DFT results

formula; space group; functional; remark; bulk/shear modulus ratio; P-wave velocity V_P [km/s]; shear wave velocity [km/s]; Debye velocity [km/s]; Debye temperature θ_D [K]; minimum lattice contribution to the thermal conductivity [W/m-K]
Ge1 Si2 Sr2 Zn1; P6₃/mmc; r²SCAN; metallic, and in good metals electrons carry most of the heat; 1.77; 4.71; 2.67; 2.97; 307; 0.68
palladium niobium oxide PdNb₂O₆; C2/c; r²SCAN; -; 2.95; 5.79; 2.80; 3.14; 397; 1.1